Calculated properties

When a sulfur substitutional on carbon in 4H-SiC (4H polytype, charge +1, spin 1/2, on the hexagonal site of C, about Cs symmetry, nucleus: S with 4 Si at 2.18 to 2.31 Å, part of the defect, 2.31 Å from the atom with the most spin) is calculated with hybrid DFT (HSE06) (remark: the isotropic part lacks core polarization), the isotropic ³³S hyperfine coupling a is 52.2 MHz and the axial ³³S hyperfine coupling b (A∥ = a + 2b) is 1.44 MHz.
We ran r2SCAN+rVV10 + harmonic transition-state theory on rescaled rev-vdW-DF2 geometries and vibrations on O diffusion toward the bulk at the Si/Ti-terminated (131) face of TiSi2 in the C54 phase (axes a < b < c, 1.4 O atoms/nm², from the most stable surface site to the most stable site at most 2.15 Å below the surface) (remark: not checked against measurements) and found that its log10 of the rate constant in s⁻¹ (200 °C) is -13.1, its log10 of the rate constant in s⁻¹ (300 °C) is -8.5 and its log10 of the rate constant in s⁻¹ (400 °C) is -5.3.
We ran DFT (r2SCAN) on an In atom (bonded to 5 O; 3.87 Å from the defect) at an O vacancy (charge +2; the missing O was bonded to 3 In; nearest metals In at 1.9 Å, In at 2.1 Å, In at 3.0 Å, In at 3.6 Å and In at 3.7 Å) in amorphous indium zinc oxide with an atomic In:Zn ratio of 5:1 (remark: not checked against measurements; a learned potential made the glass; includes a lasting rearrangement of the glass; without the cell's charged background, about 0.2 eV higher per unit of positive charge; with the core hole its sign may differ) and found that its initial-state In 1s binding-energy shift (relative to its element's mean in the defect-free film) is 0.25 eV and its initial-state In 1s binding-energy shift (relative to the same atom without the defect) is 0.19 eV.
When an O atom (bonded to 1 In and 2 Ga; to 2 In and 2 Ga without the defect; 1.54 Å from the defect) at an O vacancy (charge +2; the missing O was bonded to 1 In and 2 Ga; nearest metals Ga at 1.9 Å, Ga at 2.1 Å, In at 2.1 Å, In at 3.3 Å and Ga at 3.5 Å) in amorphous indium gallium zinc oxide with an atomic ratio of In:Ga:Zn = 3:2:1 is calculated with LAK on r2SCAN geometries (remark: such values missed their lab check; a learned potential made the glass; includes a lasting rearrangement of the glass), the quadrupole coupling C_Q of ¹⁷O is 4.58 MHz.
When the aluminum–silicon complex (Al_Ga–Si_Ga) in gallium nitride GaN (charge +1, Cs symmetry, local vibrational mode: the highest of 9 found about its light atoms, mainly a stretch of N-Si) is calculated with HSE06 at r2SCAN's lattice (remark: further local modes may be missing; may lie within the host's longitudinal optical band), the harmonic wavenumber is 784 cm-1.
We ran rev-vdW-DF2 on O2 adsorbed on Ru(0001) precovered with 5.9 CO per nm² (1.02 nm² cell) (remark: an adsorbed state may be short-lived) and found that its net Bader charge on the adsorbate is -0.85 e, its work function change on adsorption is 0.12 eV and its highest harmonic wavenumber of the adsorbate is 619 cm-1.
We ran DFT (r2SCAN) on Te on O's site in alpha-Al2O3 (space group R-3c) (net spin 0 μB at charge +6 and 1 μB at charge +5) (remark: it has rearranged away from the named sites; the same atoms are lower as another defect; an unsure charge correction; such barriers missed their lab check, and real ones can be far lower) and found that its classical capture barrier from the configuration-coordinate curves (hole capture at charge +5) is 0.15 eV and its Marcus capture barrier (hole capture at charge +5) is 0.17 eV.
When the Mn_Cu–Cl_Cu defect pair in cubic Cu (space group Fm-3m) (cell with 108 lattice sites, actual separation 3.74 Å, nominal site separation 3.57 Å, 4 mutual host neighbours) is calculated with PBEsol on rescaled r2SCAN geometries (remark: the same calculation in r2SCAN missed its lab check on indium's pairs in Cu and Ag), the binding energy (positive if they attract) is -0.043 eV.